## amorphous Ga-Zn oxide (Ga:Zn = 2:1), O atom (bonded to 3 Ga; 3.32 Å from the defect) at an O vacancy (charge +2; the missing O was bonded to 2 Ga and 2 Zn; nearest metals Ga at 2.2 Å, Zn at 2.4 Å, Ga at 2.4 Å, Zn at 2.7 Å and Zn at 2.8 Å)
HSE06 on r2SCAN geometries results
remark: such values missed their lab check; a learned potential made the glass
¹⁷O quadrupole coupling C_Q (eQV_zz/h): 5.56 MHz

## dissociation of adsorbed AlH2(CH3) into adsorbed AlH2 and CH3 on the Al-terminated Ni2Al3(10-11) surface
harmonic transition-state theory on r2SCAN+rVV10//rev-vdW-DF2 results
remark: the same calculation in rev-vdW-DF2 missed its lab check on barriers
log10 of the forward rate constant in s⁻¹ at 200 °C: 4.1
log10 of the forward rate constant in s⁻¹ at 300 °C: 5.5
log10 of the forward rate constant in s⁻¹ at 400 °C: 6.5
common logarithm of the rate constant of the back reaction in s⁻¹ per site, at 300 °C and unit coverages: 6.6
log10 of the fraction of gas-phase collisions with the surface that lead to reaction at 300 °C: 0.0

## amorphous In-Ga-Zn-O (In:Ga:Zn = 2:1:2), In atom (bonded to 6 O at 2.12 to 2.31 Å), defect-free, quenched sample 6
DFT-r2SCAN results
remark: such values missed their lab check, which had only other elements; a learned potential made the glass
nuclear quadrupole interaction constant C_Q(¹¹⁵In): -95 MHz
quadrupolar asymmetry: 0.41

## reaction [Ca(C6H5O7)(H2O)5]⁻(aq) ⇌ [Ca(C6H5O7)(OH)(H2O)3]²⁻(aq) + H2O + H⁺(aq), ligand, in any protonation state: citrate
PBE0-D3(BJ)/SMD//B3LYP-D4 with 12 explicit outer waters results
remark: the same calculation in ωB97M-V/SMD missed its lab check; the method's mean absolute error on like measurements is 2.2 log units
ionisation constant pKa at 25 °C: 11.2

## monoclinic ZrO2 (P2_1/c), Cl–Sc defect pair (Cl_{O}–Sc_{Zr}), charge 0, on the O site with 3 Zr at 2.05 to 2.16 Å
DFT-r2SCAN results
remark: such values missed their lab check, which had only other elements
initial-state Zr 3d core-level binding energy shift relative to the pristine crystal for an atom 3.1 Å from the defect center: 0.16 eV
initial-state Zr 3d core-level binding energy shift relative to the pristine crystal for an atom 3.5 Å from the defect center: 0.07 eV
initial-state Zr 3d core-level binding energy shift relative to the pristine crystal for an atom 4.3 Å from the defect center: -0.07 eV

## BaZrO3 (perovskite, 8 f.u.) with Ga-for-Zr substitution (×1) and interstitial H (×1), lowest arrangement found, stress-free, space group P1, pseudocubic axes a ≤ b ≤ c
DFT (LDA) results
remark: the same calculation in PBEsol on the r2SCAN+rVV10 structure missed its lab check
ε_∞,aa: 4.86
ε_∞ (E ∥ b): 4.88
high-frequency relative permittivity parallel to the c axis: 4.82

## Mo5Si3 (I4/mcm), W5Si3-type structure, in shear on (010) along [001], other stresses relaxed
DFT-r2SCAN results
change in volume when sheared to 1.4% strain: 0.0 %
change in volume when sheared to 3.5% strain: 0.1 %
change in volume when sheared to 7% strain: 0.2 %
change in volume when sheared to 10.5% strain: 0.5 %
change in volume when sheared to 14% strain: 0.8 %
change in volume when sheared to 17.5% strain: 1.2 %

## Al(Me-amd)(CH3)2 adsorbed on Al-terminated θ-CuAl2(001), Me-amd: N,N'-dimethylacetamidinate
optB88-vdW//rev-vdW-DF2 results
remark: the same calculation in rev-vdW-DF2 missed its lab check on binding energies; some starts fell apart, so it may be short-lived
ΔG_ads (harmonic approximation, 200 °C, 10 Pa): -0.23 eV
ΔG_ads (harmonic approximation, 300 °C, 10 Pa): 0.13 eV

## monoclinic HfO2, Al–W defect pair (Al_{Hf}–W_{Hf}), charge 0, spin 1/2, about C1 symmetry, nucleus: Hf with 7 O at 2.03 to 2.31 Å, 3.49 Å from the atom with the most spin
PBEsol on HSE06 geometries results
Voronoi spin population of the atom: 0.006 electrons

## bixbyite In2O3 (Ia-3), Mn incorporated on the In sublattice, on the In site with 6 O neighbours at a mean 2.18 Å, net spin 3 μB at charge +1 and 4 μB at charge 0, in a metastable form at charge 0
HISS results
remark: such values missed their lab check
vertical PL energy, conduction band electron captured by the defect at q = +1: 0.09 eV
vertical photoionisation energy for electron release from charge state 0: 2.91 eV

## an extra Co atom in amorphous MgSiO3, charge +3, Fermi level at mid-gap, mean over cells' lowest sites
r2SCAN+rVV10 on r2SCAN geometries results
remark: not checked against measurements; a learned potential made the glass
solution energy relative to bulk Co: 3.76 eV
solution energy relative to a free cobalt atom: -1.13 eV

## protonolysis reaction Hf(CH3O)4(g) + CH3CH2OH(g) → Hf(CH3CH2O)(CH3O)3(g) + CH3OH(g)
ωB97M-V//ωB97X-D3(BJ) results
remark: this method missed its lab check on activation energies; the saddle lies below the separated products
singlet TS enthalpy relative to isolated reactants (T = 298 K): -22.0 kJ/mol

## hydrogen-passivated Si(100)-2×1 surface with one H bonded to each dimer Si atom, reaction Si-H* + GeBr4 → Si-GeBr3* + HBr (ligand exchange on a hydrogen-ended surface), 1.18 nm² cell
HSE06-D3(BJ)//r2SCAN+rVV10 results
remark: not checked against measurements
energy barrier relative to the adsorbed reactants: 1.53 eV
relative energy of the TS (separated reactants = 0): 0.91 eV
activation barrier for the reverse reaction, starting from the adsorbed products: 1.63 eV
overall barrier height including desorption, max(E_j − E_i) over all states i and later states j: 1.53 eV

## V_O–La complex (2 La in place of 2 Hf adjacent to the vacancy) near the HfO2/InGaZnO4 interface (both amorphous), 5.7 Å into the amorphous HfO2 from interface 1
HISS results
remark: one site in one model; involves a charge at which the stack's own anions bond to each other; the same calculation in HSE06 missed its lab check
thermodynamic charge-state transition energy (+2/0) measured from the valence band top of amorphous InGaZnO4: 2.42 eV

## α-AlF3(01-12) at its fivefold site, ligand transfer F* + SiCl3(CH3) → Cl* + SiFCl2(CH3), which hands Cl to a top Al atom (originally bonded to 5 F), 1.92 nm² cell
transition-state theory on RPBE//r2SCAN+rVV10 results
remark: r2SCAN+rVV10 missed its lab check on barriers; this method's largest rise lies between other states
common logarithm of the reaction frequency per free site in s⁻¹ at 150 °C, gas supplied at 1 Torr: -9.7
common logarithm of the reaction frequency per free site in s⁻¹ at 250 °C, gas supplied at 1 Torr: -7.8
common logarithm of the reaction frequency per free site in s⁻¹ at 350 °C, gas supplied at 1 Torr: -6.6

## α-cristobalite SiO2(101) with a single-silanol density of 4.9 nm⁻², band of the Si-O stretch of O bonded to Si and Zr (mixed with the Zr-O stretch of O bonded to Si and Zr; one mode per cell) at the reacting site after the step Zr-O-H* + HfCl4 → Zr-O-HfCl3* + HCl (earlier: ZrCl4 binds at O-H and loses Cl as HCl, then H2O replaces the grafted group's Cl with OH, releasing HCl (three times)), 1.6 nm² cell
rev-vdW-DF2 results
remark: such values missed their lab check in r2SCAN+rVV10; the product may have lower forms
ω_harm: 984 1/cm

## ZrF3 on the Si-terminated ZrSi2(021) surface (axes c < a < b)
detailed balance with unit sticking on optB88-vdW//rev-vdW-DF2 results
remark: the same calculation in rev-vdW-DF2 missed its lab check on binding energies
log10(k_des/s⁻¹) at 200 °C: -13.4
log10(k_des/s⁻¹) at 300 °C: -8.0
log10(k_des/s⁻¹) at 400 °C: -4.2

## wurtzite GaN alloyed with Sr and Ti at 25% and 25% of the cation sites, respectively, stress-free, one quasi-random Ga24Sr12Ti12N48 cell
DFT-r2SCAN results
remark: not checked against measurements
cell length a: 3.420 Å
lattice parameter c: 5.366 Å

## a bilayer of GaSe-type Ga2SSe (S-Ga-Ga-Se from the bottom) on H-MoTe2 sliding from AbA BaaB to AbA CbbC stacking, sites lettered from the bottom, anions in capitals, strained to a common lattice
r2SCAN+rVV10 results
remark: not checked against measurements
lattice constant a: 3.600 Å
biaxial strain of the H-MoTe2 layer: 1.8 %
biaxial strain of the GaSe-type Ga2SSe (S-Ga-Ga-Se from the bottom) layer: -1.76 %
magnitude of the electrostatic potential step across a lone GaSe-type Ga2SSe layer on this lattice: 0.215 V
change in the vacuum-to-vacuum electric potential difference, top minus bottom: 11.8 mV
switchable out-of-plane polarization P_2D (half the absolute change in dipole per area): 0.052 pC/m

## dissociation of adsorbed CH2C into CHC* and H* on Al-terminated NiAl(100)
harmonic transition-state theory on optB88-vdW//rev-vdW-DF2 results
remark: the same calculation in rev-vdW-DF2 missed its lab check on barriers
log10 of the forward rate constant in s⁻¹ at 200 °C: 5.0
log10 of the forward rate constant in s⁻¹ at 300 °C: 6.4
log10 of the forward rate constant in s⁻¹ at 400 °C: 7.4
common logarithm of the rate constant of the back reaction in s⁻¹ per site, at 300 °C and unit coverages: 4.2

## antipolar orthorhombic (Pbca) ZrO2 doped with 6.25 cat.% Nd, charge-compensated by oxygen vacancies on 1.56% of the O sites, clamped to the polar phase's (001) plane at 0% biaxial strain, in its own lowest orientation, one quasi-random Zr30Nd2O63 cell
HSE06 on r2SCAN+rVV10 geometries results
remark: not checked against measurements; 4f levels left out
highest occupied state relative to that of the polar Pca2_1 film (anion alignment): -0.08 eV
CBM position referenced to the CBM of the polar Pca21 film, using anion alignment: 0.05 eV

## cubic AlRh (Pm-3m), P bound to the Al vacancy, P next to 8 Rh and 6 Al
DFT-r2SCAN results
P vibrational energy ħω (lowest of three modes, frozen host lattice): 27 meV
second-lowest of the three local vibrational mode energies of P (host atoms fixed): 27 meV
highest of the three localised-mode energies of phosphorus (frozen host): 27 meV

## three-step thermal ALD of ZrAl3 (ZrF4 pulse, then AlCl3 pulse, then H2 pulse) on Al-terminated D023-ZrAl3(110), doses: 10 Pa for 2 s then 100 Pa for 10 s then 100 Pa for 10 s, with 5 s purges
a mean-field microkinetic model on optB88-vdW//rev-vdW-DF2 (worse than guessing on published processes) results
remark: this model missed its lab check; etching; that may be false, as this functional puts deposition too far uphill; the amount may depend on the film's assumed reach
net Al growth per cycle at 300 °C: -2.6 atoms/nm²
net Zr growth per cycle at 300 °C: -0.86 atoms/nm²
net Al growth per cycle at 400 °C: -11 atoms/nm²
net Zr growth per cycle at 400 °C: -3.8 atoms/nm²

## molybdenite (MoS2) (P6_3/mmc), N–Ti defect pair (N_{S}–Ti_{Mo}), 2H polytype, at the measured lattice, charge -1, Cs symmetry, atom: the defect's N, with 1 Ti and 2 Mo as neighbours
DFT-r2SCAN results
on-site force constant along the stiffest axis (all other atoms fixed): 18.2 eV/Å²
intermediate principal value of the onsite force-constant tensor Φ_ii (all other atoms clamped): 14.6 eV/Å²
on-site IFC (softest axis, other atoms fixed): 13.1 eV/Å²